DFT results

* reaction of WOF$_{4}$ with HI to form WOF$_{3}$I and HF in the gas phase: ωB97X-D3(BJ) newly formed W–I bond distance in product 1 2.61 Å, first-product Mayer bond order for the newly created W–I bond 1.15, q$_{Hirshfeld}$(W) in product 1 0.86 e, new H–F bond length in the second product 0.93 Å, Mayer bond order (MBO) of the newly formed H–F bond in the second product 0.97